First-principles data

Q: What does r2SCAN+rVV10 give for a neutral Ga atom on Si's site in clean (001) surface of silicon with 2×1 periodicity (2.36 nm² cell)?
A: The mean length of the Ga atom's bonds to the host (in the top atomic layer) is 2.38 Å, the mean length of the Ga atom's bonds to the host (in the second atomic layer) is 2.41 Å, the mean length of the Ga atom's bonds to the host (in the third atomic layer (between the dimer rows)) is 2.40 Å, the mean length of the Ga atom's bonds to the host (in the third atomic layer (under a dimer row)) is 2.56 Å, the mean length of the Ga atom's bonds to the host (in the fourth atomic layer (between the dimer rows)) is 2.40 Å and the mean length of the Ga atom's bonds to the host (in the sixth atomic layer) is 2.38 Å.

Q: What does r2SCAN+rVV10 give for a neutral Ga atom on Si's site in clean Si(001)-2×1, with its top layer of Ge (2.36 nm² cell)?
A: The mean length of the Ga atom's bonds to the host (in the ninth atomic layer) is 2.38 Å.